First-principles data

PbMo(BO3)2 [R-3, No. 148]; r2SCAN+U; formation enthalpy: -2.23 eV atom⁻¹
Cu3SeI [P1]; r2SCAN+rVV10; intralayer electron effective mass: 0.22 m₀; density-of-states mass of conduction electrons: 0.27 m₀; effective density of states in the conduction band at room temperature: 3.5e+18 cm^-3; energy separation to the next conduction band: 1.81 eV; m_h: 0.43 m₀; hole eff. mass (in-plane): 0.29 m₀
CsLi2(SH)3 [P2_1/m, No. 11]; r2SCAN; density-of-states mass of conduction electrons: 1.3 m₀; effective density of states in the conduction band at room temperature: 3.5e+19 cm^-3; energy separation to the next conduction band: 0.20 eV; m_h: 4.3 m₀; hole density-of-states effective mass: 6.5 m₀; VB effective density of states at room temperature: 4.1e+20 cm^-3
AgCd3Cl8 [C2/m, No. 12]; HSE06; theoretical minimum direct energy gap: 1.09 eV
C12H14BiBr5N2 [P2_1/c, No. 14]; r2SCAN+rVV10 shifted to the HSE06 gap; refractive index in the long-wavelength limit: 2.00; clamped-ion dielectric permittivity ε(∞): 3.99; n at 589 nm: 2.18; long-wavelength birefringence: 0.224; Δn at 589 nm: 0.373; photon energy at which the direct absorption coefficient reaches 1 μm⁻¹: 2.49 eV
CaLaSe2 [I4_1/amd, No. 141]; r2SCAN+rVV10; σ_abs/V for a small spherical nanoparticle in water at λ = 400–700 nm: 11 μm²/μm³; σ_abs/V for a small spherical nanoparticle in water at λ = 700–1350 nm: 28 μm²/μm³
Rb3AuH4 [Pmmn, No. 59]; r2SCAN; electron mass parallel to the b-axis: 0.35 m₀; electron effective mass along [001]: 0.51 m₀; conduction-band effective mass along a: 0.62 m₀
Y2Ni3AuGa4 [P-4m2, No. 115]; r2SCAN; Drude plasma frequency: 4.51 eV; Fermi velocity v_F (rms): 4.95 ×10⁵ m/s; bulk resistivity × electron mean free path: 12.7 ×10⁻¹⁶ Ω m²; smallest principal plasma frequency: 3.03 eV; largest intraband plasma frequency: 5.10 eV; electrical resistivity times electron mean free path (ρ·λ) for transport along the best axis: 9.96 ×10⁻¹⁶ Ω m²
FeSn2(CN)6 [P-3, No. 147]; r2SCAN+rVV10 shifted to the HSE06 gap; refractive index in the long-wavelength limit: 1.99; clamped-ion dielectric permittivity ε(∞): 3.98; n at 589 nm: 2.05; long-wavelength birefringence: 0.102; Δn at 589 nm: 0.115; Abbe number: 25
CsFeHfS3 [P-1, No. 2]; r2SCAN shifted to the HSE06 gap; refractive index in the long-wavelength limit: 2.73; clamped-ion dielectric permittivity ε(∞): 7.44; n at 589 nm: 2.87; long-wavelength birefringence: 0.675; Δn at 589 nm: 0.877; photon energy at which the direct absorption coefficient reaches 1 μm⁻¹: 0.97 eV
LaCo2SnSb [P4/nmm, No. 129], 121Sb Mössbauer effect; r2SCAN; Sb isomer shift δ (vs. InSb): 2.29 mm/s; Sb quadrupole coupling constant: 0.42 mm/s; electric field gradient (EFG) V_zz at antimony nuclei: -0.95 ×10²¹ V/m²; EFG asymmetry parameter η at the Sb site: 0.00
Mg4Mo3O12 [Pnma, No. 62]; HSE06; maximum absolute local magnetic moment on Mo (atomic-sphere integration): 0.45 μB